- reaction C2F5CH2OH(g) + e⁻ → CF3CF2CH2⁺(g, rearranged) + OH(g) + 2e⁻, parent molecule: 2,2,3,3,3-pentafluoro-1-propanol: PBE0-D3(BJ)//ωB97X-D3(BJ) thermodynamic energy threshold E_thr at 0 K 11.95 eV